ωB97M-V without VV10//ωB97X-D3(BJ) run on gaseous MgCl(OtBu), name: (tert-butoxo)chloromagnesium finished: dipole moment = 1.81 D
HSE run on 4H-silicon carbide [No. 186], substitutional In on the Si site (InSi), polytype 4H, h site of the Si sublattice, defect charge -1 (remark: from a small supercell, whose images affect the defect strongly) finished: on-site force constant of In (softest direction) = 20.9 eV/Å², on-site force constant of In (intermediate direction) = 21.5 eV/Å², on-site force constant of In (stiffest direction) = 21.5 eV/Å²
GGA-PBEsol run on polar Pca2₁ HfO₂ with cation-site fractions of 6.25% Lu and 6.25% Ta, unstressed, one Hf₂₈Lu₂Ta₂O₆₄ special quasi-random structure, single-domain, long axis labelled 1, positive 3 along the polarization relative to the fluorite parent phase (remark: not checked against measurements) finished: elastic constant C44 = 89 GPa, elastic constant C55 = 90 GPa, elastic constant C66 = 131 GPa
transition-state theory on rev-vdW-DF2//r2SCAN+rVV10 run on a-SiO₂ (4.1 OH/nm²), reaction O-H* + TiCl4 → O-TiCl3* + HCl at a full inhibitor layer of bis(dimethylamino)dimethylsilane (bound by SiMe2(NMe2)2 + H* → SiC4H12N* + C2H7N; 2.1 per nm²), less one molecule per cell,, 1.45 nm² supercell, gas pressure 10 Pa (remark: not checked against measurements; a higher saddle may lie on the way; an unconfirmed saddle; one patch of a glass that a learned potential made; the reference layer relaxed to a lower form; the slab has a lower form; with estimated vibrations) finished: log10 of the net rate per site in s⁻¹, ignoring competing reactions (150 °C) = -1.7, log10 of the net rate per site in s⁻¹, ignoring competing reactions (250 °C) = -1.4, log10 of the net rate per site in s⁻¹, ignoring competing reactions (350 °C) = -1.2
DD-RSH-CAM run on HfZrO4 [Cmmm], W on Zr's site (remark: spin-orbit coupling matters here, and is left out; less sure for a partly filled d or f shell) finished: transition level above valence band (+2/+1) = 3.59 eV, transition level below conduction band (+2/+1) = 2.86 eV, transition level above valence band (+1/0) = 4.18 eV, transition level below conduction band (+1/0) = 2.27 eV, transition level above valence band (0/-1) = 4.74 eV, transition level below conduction band (0/-1) = 1.71 eV
transition-state theory on rev-vdW-DF2//r2SCAN+rVV10 run on pristine Co(0001), reaction CoCp2 → Co(C5H5)* + C5H5* (CoCp2 = bis(cyclopentadienyl)cobalt), 0.84 nm² supercell, gas pressure 10 Pa (remark: this method missed its lab check on sticking probabilities; crowded by its periodic images; from a constrained structure, not a true saddle; the adsorbed molecule has a nearly broken bond; with estimated vibrations) finished: Arrhenius activation energy of the reaction from the adsorbed state (250 °C) = 0.64 eV, log10 of the rate constant of the reaction from the adsorbed state in s⁻¹ (250 °C) = 6.8
r2SCAN+rVV10 run on polar orthorhombic ZrO₂ (space group 29) with a cation-site Si fraction of 6.25%, coherent with the (111) plane of the polar phase at -2% biaxial strain, in its own most stable orientation, one SQS supercell (Zr₃₀Si₂O₆₄) (remark: the best-oriented polar phase is strongly distorted) finished: volume per cation site = 33.22 Å³, mean in-plane stress (positive if tensile) = -7.1 GPa
r²SCAN run on one added water molecule (whole or as two hydroxyls) in amorphous Ga2O3, at a site beside a void where it rests at charge 0 as two hydroxyls, with O bonded to Ga at 1.89 Å, Ga at 1.92 Å, and O bonded to Ga at 1.93 Å, Ga at 2.14 Å (remark: a learned potential made the glass; not checked against measurements, and a related check on crystals missed; one site in one model) finished: energy as two hydroxyls less that as the whole molecule = -0.96 eV
RPBE on rescaled r2SCAN geometries run on trinickel silicide [No. 221], oxygen trapped by the silicon vacancy, O coordinated by 4 Ni, vacancy formation energy included, O from H₂O releasing H₂, removed Si referenced to elemental Si (remark: not checked against measurements) finished: solution energy (without zero-point energy) = 5.73 eV, solution energy (with zero-point energy from r2SCAN) = 5.50 eV
PBEsol with a finer k-mesh on r2SCAN+rVV10 geometries run on ferroelectric Pca2_1 Hf₀.₅Zr₀.₅O₂(001) film sandwiched between Mo(110) electrodes under short-circuit conditions, bcc molybdenum constrained to the film's in-plane cell, ordered alloy 8 cationic layers thick, one domain, sharp interfaces, 1/6 surplus oxygen per outer-layer cation on the top-electrode side, polarization defined against cubic fluorite and pointing to that side (remark: not checked against measurements; includes any change in the interface's reconstruction) finished: energy change from the stoichiometric interface (relative to O2 at 0 K, uncorrected) = -4.27 eV per O added
transition-state theory on HSE06-D3(BJ)//r2SCAN+rVV10 run on amorphous Si₃N₄ with 4.3×10¹⁴ cm⁻² NH₂ and 4.3×10¹⁴ cm⁻² NH, reaction [C5H7O2]* + Ru(PhEt)(Et-chd) → [C5H7O2]Ru(PhEt)* + Et-chd (Ru(PhEt)(Et-chd) = (1-ethyl-1,4-cyclohexadiene)(ethylbenzene)ruthenium) at a full inhibitor layer of acetylacetone (enol) (bound by Hacac + NH2* → C5H7O2* + NH3; 3.4 per nm²), 1.16 nm² supercell, gas pressure 10 Pa (remark: not checked against measurements; crowded by its periodic images; from a constrained structure, not a true saddle; its edge-sharing tetrahedra may be unusually reactive; one patch of a glass that a learned potential made; the products lie above the transition state; the slab has a lower form; with estimated vibrations) finished: log10 of the net rate per site in s⁻¹, ignoring competing reactions (150 °C) = -26.0, log10 of the net rate per site in s⁻¹, ignoring competing reactions (250 °C) = -21.0, log10 of the net rate per site in s⁻¹, ignoring competing reactions (350 °C) = -17.6
HSE06 on r2SCAN geometries run on In-Ga-Zn oxide (amorphous, 5:1:6 metal atomic ratio), Zn atom (neighbours O at 1.96, 1.97, 1.98 and 2.11 Å; H at 1.74 Å; nearest metal Zn at 2.90 Å; 1.74 Å from the defect) at interstitial H (charge 0; as H on metal; nearest metals Zn at 1.7 Å, In at 2.5 Å, Zn at 3.1 Å, In at 3.1 Å and In at 3.3 Å) (remark: a learned potential made the glass; the structure isn't a minimum in HSE06; this form is never the stable one in HSE06) finished: net s spin on the atom (in its PAW sphere) = -0.018 electrons, net p spin on the atom (in its PAW sphere) = -0.003 electrons, net d spin on the atom (in its PAW sphere) = 0.071 electrons
r2SCAN+rVV10 run on otherwise chlorine-covered silicon (001)-(2×1) surface, reaction SiH2Cl2(g) → SiHCl2* + H* (dissociative adsorption) at the two atoms of one dimer (bare Si and bare Si), lateral cell area of 2.36 nm² (remark: this method missed its lab check on barriers) finished: activation barrier (from the adsorbed state) = 0.34 eV, transition-state energy (relative to the separated reactants) = -0.30 eV, reverse barrier = 2.02 eV, overall barrier (largest rise from any state to a later one) = 0.34 eV
r2SCAN+rVV10//rev-vdW-DF2 run on Ni(CH2CHCH2)Cp adsorbed on Al/Ni-terminated NiAl(110) precovered with 12.8 Al per nm², lateral cell area: 0.94 nm² (remark: the same calculation in rev-vdW-DF2 missed its lab check on clean surfaces) finished: formation energy (against Ni(CH2CHCH2)Cp(g)) = -0.78 eV
DD-RSH-CAM run on α-aluminum fluoride [No. 167], Ni at an interstitial site (Niᵢ) (remark: a lower state may be missing; this method missed its lab check) finished: lowest stable charge = -2 e
r2SCAN+rVV10 run on Ni on free-standing 1L h-BN with an H-passivated single-ring hexavacancy, one H on each of its 6 edge atoms, at the top of the penetration barrier finished: distance from the sheet's mid-plane = 0.25 Å, Bader charge of Ni = 0.12 e, Hirshfeld moment of Ni = 0.00 μB, net spin moment = 0 μB, shortest Ni-H distance = 1.47 Å, shortest Ni-B distance = 1.95 Å
r2SCAN-D4/SMD//B3LYP-D4 run on NH₃-assisted hydrolysis of the Si–N bond in the silicon nitride cluster model Si(NHSiH₃)₃-NH₂ in aqueous solution, 3 additional explicit water molecules, 1 M etchant, associative mechanism (remark: this method missed its lab check; in ωB97M-V/SMD it lies below a neighboring minimum, so is no barrier from that side) finished: Gibbs energy of the third transition state relative to the separated reactants (Si-N breaks, 25 °C) = 3.7 kJ/mol
ωB97M-V//ωB97X-D3(BJ) run on gas-phase dissociation Al(SiMe3)Cl2 → Al(SiMe3)Cl + Cl (remark: not checked against measurements) finished: bond dissociation energy at 0 K = 5.07 eV
RPBE at r2SCAN's lattice run on gallium nitride, H–Fe complex (Hᵢ–Fe_Ga), charge 0, Cs symmetry, local vibrational mode: the highest of 4, mainly a stretch of N-H finished: harmonic wavenumber = 3118 cm-1
rev-vdW-DF2 run on hydroxylated α-Al₂O₃(0001) with a bridging OH density of 15.3 nm⁻², band of the Al-O stretch of OH bonded to two Al (mixed with the bend of OH bonded to two Al; motion of the slab's own bonds; 5 modes per cell) at the reacting site before the step O-H* + O-HfCl3* → (O)2HfCl2* + HCl (earlier: HfCl4 binds at O-H and loses Cl as HCl), A_cell = 1.4 nm² (remark: such values missed their lab check in r2SCAN+rVV10; less sure, as it couples to atoms that were held) finished: harmonic wavenumber (intensity-weighted mean) = 682 cm-1
LAK on r2SCAN geometries run on In-Ga-Zn oxide (amorphous, 2:2:1 metal atomic ratio), Ga atom (bonded to 4 O at 1.82 to 1.87 Å), defect-free quenched configuration #7 (remark: such values missed their lab check; a learned potential made the glass; the sign means little, as η is near 1) finished: quadrupole coupling C_Q of ⁷¹Ga = 9.7 MHz
r²SCAN run on wurtzite ZnO with Li on 4.17% of the cation sites and Y on 4.17% of the cation sites, stress-free, one quasi-random Zn44Li2Y2O48 cell (remark: not checked against measurements) finished: longitudinal sound speed along c at open circuit = 6.18 km/s
rev-vdW-DF2//r2SCAN+rVV10 run on unmodified (1̄11) face of monoclinic-phase HfO₂, etch step CF3I(g) → CF3 (on 1 Hf and 1 O) + I (on 2 Hf) (CF3I breaking its C-I bond), A = 1.31 nm² per surface cell (remark: not checked against measurements) finished: activation barrier (from the adsorbed state) = 1.78 eV, transition-state energy (relative to the separated reactants) = 1.24 eV, reverse barrier = 3.73 eV, overall barrier (largest rise from any state to a later one) = 1.78 eV
harmonic transition-state theory on r2SCAN+rVV10//rev-vdW-DF2 run on elementary step CH₂CCH₂* + * → CH₂CCH* + H* on Ru(0001) (remark: the same calculation in rev-vdW-DF2 missed its lab check on barriers) finished: log10 of the forward rate constant in s⁻¹ (200 °C) = 9.4, log10 of the forward rate constant in s⁻¹ (300 °C) = 10.0, log10 of the forward rate constant in s⁻¹ (400 °C) = 10.5, log10 of the backward rate constant in s⁻¹ (300 °C, per site at unit coverages) = 4.1, log10 of the reaction probability per collision from the gas (300 °C) = 0.0
r2SCAN ΔSCF on r2SCAN+rVV10 geometries run on bare Si0.5Ge0.5(100), with buckled dimers (p(2×2)), surface Si atom (bonded to Si and 3 Ge; 1.6 Å below the surface's top heavy atom) (remark: one random arrangement of the alloy) finished: core-level Si 2p3/2 binding energy (from the vacuum level, calibrated to one measured line) = 104.17 eV, core-level Si 2p3/2 binding-energy shift (relative to the substrate's own line) = -0.03 eV, initial-state part of the Si 2p3/2 shift (relative to the substrate's own line) = 0.04 eV, final-state (screening) part of the Si 2p3/2 shift (relative to the substrate's own line) = -0.07 eV
r2SCAN+rVV10//rev-vdW-DF2 run on CNH adsorbed on Al/Co-terminated CoAl(110) (remark: the same calculation in rev-vdW-DF2 missed its lab check; the slab's lower magnetic state isn't used) finished: formation energy (against CH4(g), NH3(g) and H2(g)) = 1.42 eV
HSE06 (relaxed in HSE06) run on interstitial O in amorphous InGaZnO4 of low density (4.75 g/cm³), at a site where it rests at charge 0 as a peroxide ion, with O bonded to Zn at 2.01 Å, In at 2.25 Å, and O bonded to Ga at 1.90 Å, In at 2.27 Å (remark: a learned potential made the glass; not checked against measurements, and a related check on crystals missed; one site in one model) finished: transition level above valence band (0/-2) = 1.61 eV
r2SCAN+rVV10 run on vanadium on Mo's site beside O on S's site in free-standing monolayer 2H-MoS2 (remark: not checked against measurements) finished: binding energy (positive if they attract) (between neutral defects) = 0.20 eV
GGA-PBEsol run on iridium, C at an interstitial site (Cᵢ), in the lowest-lying minimum on its diffusion path (remark: this method missed its lab check) finished: relaxation volume = 8.0 Å³
r2SCAN-D4/SMD//B3LYP-D4 run on aqueous Si-Si bond oxidation reaction Si(SiH₃)(OH)₂-SiH₃ + H₂O₂ (cluster model of silicon), stepwise oxidative pathway, 1 M etchant, 3 added explicit waters (remark: this method missed its lab check) finished: Gibbs energy barrier at 25 °C (largest rise from the reactants or any minimum reached first) = 63.0 kJ/mol, log10 of the Eyring rate per bond in s⁻¹ (25 °C, 1 mol/L of etchant) = 1.8
transition-state theory on r2SCAN+rVV10 run on amorphous phase of Si₂N₂O, reaction Si-N + H2O → Si-OH + H-N of one molecule with one Si-N bond, one bond of length 1.87 Å, chosen for low product energy, between the attacked Si (bound to 1 O and 3 N) and the departing N (bound to 3 Si, at 89° and 153° to the bond) (remark: not checked against measurements; a learned potential made the glass; the highest of 2 saddles; a higher saddle may lie on the way; no tunnelling or back reaction) finished: log10 of the prefactor in s⁻¹ (including the zero-point term, 25 °C) = 13.1, log10 of the rate constant in s⁻¹ (once the molecule is beside the bond, 400 °C) = 3.9, log10 of the rate per bond in s⁻¹ (in equilibrium with the gas at 1 bar, 400 °C) = -0.4, log10 of the prefactor in s⁻¹ (including the zero-point term, 400 °C) = 12.4, log10 of the rate constant in s⁻¹ (once the molecule is beside the bond, 900 °C) = 7.2, log10 of the rate per bond in s⁻¹ (in equilibrium with the gas at 1 bar, 900 °C) = 1.7
PBE0-D3(BJ)//ωB97X-D3(BJ) run on gas-phase dissociative electron attachment e⁻ + Si(nPr)Cl3 → SiCl3⁻ + nPr (remark: not checked against measurements) finished: thermochemical threshold energy at 0 K = 0.93 eV